Computed values

[r2SCAN+rVV10] Q³ α-cristobalite SiO₂(101) surface (4.9 SiOH nm⁻²), band of the Hf-Cl stretch of Cl bonded to Hf (one mode per cell) at the reacting site after the step O-HfCl3* + H2 → O-HfHCl2* + HCl (earlier: HfCl4 binds at O-H and loses Cl as HCl), cell area 1.6 nm² (remark: the product may have lower forms): ⟨d⟩ of the stretching bonds = 2.319 Å, Cartesian spring constant between the bonded atoms along the internuclear axis = 14.4 eV/Å²
[GGA-PBEsol] otherwise H-covered Si(111), band of the antisymmetric Si-H stretch of SiH2 bonded to Cl and Si (one mode per cell) at the reacting site after the step SiH2Cl2(g) → SiH2Cl* + Cl* (at two neighbouring top atoms (bare Si and bare Si)), 1.2 nm² cell (remark: the product may have lower forms): ⟨d⟩ of the stretching bonds = 1.497 Å
[rev-vdW-DF2] β-Si₃N₄(0001) covered with NH₂ (6.0 nm⁻²) and NH (6.0 nm⁻²), band of the N-C stretch of CH2 bonded to C and N (mixed with the rock of CH3 bonded to C; C-C stretch of CH3 bonded to C; one mode per cell) at the reacting site after the step N-Hf(NH2)(NEtMe)2* + NH3 → N-Hf(NH2)2(NEtMe)* + HNEtMe (earlier: Hf(NEtMe)4 binds at N-H and loses NEtMe as HNEtMe, then NH3 replaces the grafted group's NEtMe with NH2, releasing HNEtMe), cell area 1.5 nm² (remark: the product may have lower forms): ⟨d⟩ of the stretching bonds = 1.456 Å
[rev-vdW-DF2] amorphous InGaZnO₄ with 6.9 OH/nm², band of the Si-H stretch of SiH2 bonded to two O (the lower in wavenumber of 2 such; one mode per cell) at the reacting site after the step O-H* + O-SiH2(NHtBu)* → (O)2SiH2* + tBuNH2 (earlier: SiH2(NHtBu)2 binds at O-H and loses NHtBu as tBuNH2), cell area 1.2 nm² (remark: one small patch, and a learned potential made the glass; the product may have lower forms): ⟨d⟩ of the stretching bonds = 1.510 Å